Calculated properties

r²SCAN+U run on Sr2MnWO6 (space group P21/c) finished: magnetic moment = 0.00 μB/atom
Meep, on r²SCAN run on Ta₂CN (space group P4/mmm, tetragonal) finished: extinction ratio of the wire-grid polarizer at 365 nm = 11.6 dB, transmittance of the wire-grid polarizer at 365 nm = 56 %